DFT results

NbP (101)/ZrSiO4 (100)
functional: r2SCAN+rVV10
remark: this method failed a lab check: work of separation
work of separation W_sep: 1.49 J m⁻²

Fe (110)/BaF2 (110)
functional: r2SCAN+rVV10
remark: this method failed a lab check: work of separation
work of separation W_sep: 0.40 J m⁻²

Nb4AlC3 (0001)/Sb2Se3 (100)
functional: r2SCAN+rVV10
remark: this method failed a lab check: work of separation
work of separation W_sep: 2.51 J m⁻²

Mg2Ge (110)/KPrO2 (10-14)
functional: r2SCAN+rVV10
work of separation W_sep: 0.85 J m⁻²
shortest interfacial contact distance: 1.96 angstrom
interfacial dipole: 2.64 eV